Computed values

Crystal & Symmetry & Case & Functional & Total spin moment per cell [μB] & Maximum local spin moment [μB] \\
\hline
wolframite InTaO4 & P2/c & Ni substituting for In, 1 in 4 & r²SCAN & 3 & 2.013 \\